{"formula": "MgMn₂O₈", "sg": "P3̄m1", "xc": "PBEsol", "remark": "doubtful: it includes the strain energy of another functional's geometry", "formation energy per atom [eV per atom]": -1.46}
{"formula": "Na₃Mn₂BiO₆", "sg": "C2/m", "xc": "HSE06", "shortest Na–X distance (X in the first shell) [Å]": 2.258, "longest center-to-vertex distance in the Na coordination polyhedron [Å]": 2.603}
{"formula": "BaPb", "sg": "P6₃/mmc", "xc": "MACE-MPA-0 (machine-learned potential)", "formation energy per atom [eV per atom]": -0.42, "lab value": "BaPb (Cmcm): formation enthalpy = -150 kJ/mol"}
{"formula": "IrCo₄Ni₃", "sg": "P3m1", "xc": "PET-OMat-S (machine-learned potential)", "Voigt–Reuss–Hill shear modulus [GPa]": 101.5, "Young's modulus (Voigt–Reuss–Hill average) [GPa]": 262.8, "elastic constant C11 [GPa]": 372.6, "elastic constant C12 [GPa]": 162.9, "elastic constant C13 [GPa]": 116.6, "elastic constant C33 [GPa]": 375.2}
{"formula": "CsHgAlP₂", "sg": "C2/m", "xc": "r2SCAN", "crystallographic density Dx [g/cm3]": 4.703, "avg. NN distance rNN [Å]": 2.602, "a [Å]": 14.59, "unit-cell parameter b [Å]": 4.102, "cell length c [Å]": 10.31, "∠(a, c) of the conventional cell [degrees]": 104.8}
{"formula": "Mo₂ZnC", "sg": "R3m", "xc": "PBEsol", "formation energy per atom [eV per atom]": -0.08}
{"formula": "TiAg₂Al", "sg": "P4/mmm", "xc": "EAM (force field)", "remark": "doubtful: it relaxed to a cell whose proportions differ from the given one's by over 8%", "average volume per atom [Å³ per atom]": 17.2}
{"formula": "Cd8SeTe7", "sg": "Fmm2", "xc": "MACE-MPA-0 (machine-learned potential)", "formation energy per atom [eV per atom]": -0.51}
{"formula": "SiCl3", "sg": "R-3", "xc": "rev-vdW-DF2", "elastic constant C33 [GPa]": 20.49, "elastic constant C44 [GPa]": 2.16, "Poisson's ratio νH in the Hill approximation": 0.266}
{"formula": "Co₂PdSiO₄", "sg": "Fmm2", "case": "+3% equibiaxial strain in (001)", "xc": "LDA+U", "max. atomic spin moment ms [Bohr magnetons]": 2.526}
{"formula": "TaCoNiTi", "sg": "F4̄3m", "xc": "PBEsol", "magnetization M [μB per atom]": 0.17}
{"formula": "CuSi", "sg": "F4̄3m", "xc": "r2SCAN", "average volume per atom [Å³ per atom]": 18.4}
{"formula": "Sc₂Al₃SiGe", "sg": "P1̄", "case": "P1̄ ordering, 100% unlike pairs", "xc": "r2SCAN", "density of states N(E) averaged over approximately EF ± 0.4 eV [states/eV per atom]": 0.288, "ΔE relative to the Cm configuration [meV atom⁻¹]": 0.719}
{"formula": "FeRu3Al12", "sg": "Amm2", "case": "-2.25% biaxial strain in the (001) plane", "xc": "SevenNet-0 (machine-learned potential)", "elastic strain energy [meV atom⁻¹]": 5.970, "direction-averaged in-plane stress σip (positive for tension) [GPa]": -2.592}
{"formula": "GaAl₄P₄As", "sg": "R3m", "case": "+3.6% shear deformation between [0001] and [112̄0]", "xc": "HSE06", "me* [m_e]": 0.33}
{"formula": "Mn₃NbZn₈", "sg": "P3m1", "case": "in the Ti₃NbZn₈ lattice", "xc": "PBEsol", "density of states N(E) averaged over approximately EF ± 0.4 eV [states/eV per atom]": 0.557, "spin polarization ratio near the Fermi energy [%]": -42.20, "max. atomic spin moment ms [Bohr magnetons]": 3.608}
{"formula": "C₁₂H₈O₂S", "sg": "C2/c", "case": "P = 0.5 GPa", "xc": "r²SCAN+D3(BJ)", "reciprocal of the direction-averaged inverse hole effective mass [m_e]": 2.646}
{"formula": "MoPSb", "sg": "Cmc2₁", "case": "-0.8% equibiaxial strain in (100)", "xc": "LDA", "density of states N(E) averaged over approximately EF ± 0.2 eV [states/eV per atom]": 0.239}
{"formula": "TiV2Fe", "sg": "Immm", "xc": "MACE-MPA-0 (machine-learned potential)", "Voigt–Reuss–Hill shear modulus [GPa]": 60.43, "Young's modulus (Voigt–Reuss–Hill average) [GPa]": 162.1, "Poisson's ratio νH in the Hill approximation": 0.341, "vL (polycrystal) [km/s]": 6.233, "vt (polycrystal) [km/s]": 3.062, "Debye temperature from elastic constants [K]": 432.7}
{"formula": "LaInS₂", "sg": "R3̄m", "case": "P = 1.5 GPa", "xc": "r2SCAN", "calculated Eg [eV]": 1.61}
{"formula": "Ba2Sr2SiGeS8", "sg": "Pm", "xc": "MS1", "remark": "doubtful: it includes the strain energy of another functional's geometry", "formation energy per atom [eV per atom]": -1.67}
{"formula": "Li3TeS3F", "sg": "R3m", "xc": "PBEsol", "elastic constant C44 [GPa]": 3.14, "Poisson's ratio νH in the Hill approximation": 0.357, "reciprocal of the direction-averaged inverse hole effective mass [m_e]": 1.024}
{"formula": "La₃Tl₄Sn₂", "sg": "C2/m", "xc": "PBEsol", "density of states N(E) averaged over approximately EF ± 0.2 eV [states/eV per atom]": 0.333}
{"formula": "BaPbZr₂O₆", "sg": "Amm2", "case": "in the BaPbTi₂O₆ lattice", "xc": "PBEsol0", "calculated Eg (direct) [eV]": 5.307}
{"formula": "NbNiMo₄", "sg": "Cmmm", "xc": "SevenNet-0 (machine-learned potential)", "lowest Γ-point phonon frequency excluding acoustic modes (imaginary reported as negative) [cm-1]": 76.98}
{"formula": "Rb₂CdGeSe₄", "sg": "I4̄", "case": "I4̄ ordering, 33% unlike pairs", "xc": "optB88-vdW", "calculated Eg [eV]": 0.64}
{"formula": "LaAgO₃", "sg": "Ama2", "xc": "PBEsol", "formation energy per atom [eV per atom]": -1.92}
{"formula": "Au₂CuPbSe₄", "sg": "I4̄2m", "xc": "rMS-RPBEl", "remark": "doubtful: it includes the strain energy of another functional's geometry", "formation energy per atom [eV per atom]": 0.01}
{"formula": "Au₇Al", "sg": "Fm3̄m", "xc": "PET-OMat-S (machine-learned potential)", "average volume per atom [Å³ per atom]": 17.6}
{"formula": "FeCuSi", "sg": "Cmcm", "case": "P = 4 GPa", "xc": "SevenNet-l3i5 (machine-learned potential)", "average volume per atom [Å³ per atom]": 11.6}
{"formula": "Hf4SeS3Te4", "sg": "Cm", "xc": "r²SCAN+D3(BJ)", "a [Å]": 13.11, "unit-cell parameter b [Å]": 7.573, "cell length c [Å]": 8.821, "crystallographic density Dx [g/cm3]": 7.163, "avg. NN distance rNN [Å]": 2.656, "∠(a, c) of the conventional cell [degrees]": 132.2}
{"formula": "Ta4NbW5", "sg": "P4/mmm", "xc": "HSE06", "density of states N(E) averaged over approximately EF ± 0.2 eV [states/eV per atom]": 0.619}